Computed values

HSE06 hybrid DFT gives the point defect Rh_Ge in rutile GeO2 (charge 0, spin 1/2, about D2h symmetry, nucleus: O with 2 Ge at 1.86 to 1.89 Å and 1 Rh at 1.95 Å, 1.95 Å from the atom with the most spin, mean of 4 alike) a principal ¹⁷O hyperfine value (smallest in size) of 2.47 MHz, a principal ¹⁷O hyperfine value (middle in size) of 4.19 MHz, a principal ¹⁷O hyperfine value (largest in size) of -16.5 MHz and a core-polarization part of the isotropic ¹⁷O hyperfine coupling of 4.26 MHz.
PW6B95-D3(BJ)//ωB97X-D3(BJ) predicts that the abstraction reaction (EtCp)Ir(CO)2 + CH3 -> Ir(cyclo[C(CH2CH2)CHCHCHCH])(CO)2 + CH4 (gas phase) (remark: the same calculation in ωB97M-V missed its lab check on activation energies) has an activation enthalpy at 298 K (from separated reactants, doublet path) of 42.9 kJ/mol.
PBEsol on r2SCAN+rVV10 geometries gives rutile TiO2 with 1 Sc for Ti and 1 Cl for O in 16 formula units (lowest arrangement found, stress-free, space group Cm, the ideal rutile cell's axes a ≤ b) (remark: not checked against measurements; the rutile cell can't hold a distortion that may lower it) a mean Born effective charge of Ti along a of 5.72 e, a mean Born effective charge of Ti along b of 5.72 e, a mean Born effective charge of Ti along c of 7.14 e, a mean Born effective charge of Sc along a of 4.23 e, a mean Born effective charge of Sc along b of 4.23 e and a mean Born effective charge of Sc along c of 5.35 e.
r2SCAN meta-GGA gives an In atom (bonded to 6 O at 2.10 to 2.36 Å) in amorphous In-Ga oxide (In:Ga = 1:2) (defect-free, quenched sample 6) (remark: such values missed their lab check, which had only other elements; a learned potential made the glass) a quadrupole coupling C_Q of ¹¹⁵In of 271 MHz and a field-gradient asymmetry η of 0.84.